{"compound": "ferrite (Fe)", "system": "(001) plane strained biaxially by +3%", "method": "WC", "density of states N(E) averaged over approximately E_F ± 0.2 eV [states/eV per atom]": 0.970, "⟨v_F⟩ [10⁵ m/s]": 3.849, "near-E_F spin polarization [%]": 44.14, "maximum site-projected spin moment [μB]": 2.239, "strain energy [meV/atom]": 19.39, "measured": "unstrained Fe (bcc, Im-3m): ordered moment = 2.2 μB (for Fe, 0 K, neutron diffraction)"}
{"compound": "ZrSeTe", "system": "2D sheet", "method": "r2SCAN meta-GGA", "remark": "doubtful", "ionization potential [eV]": 5.94}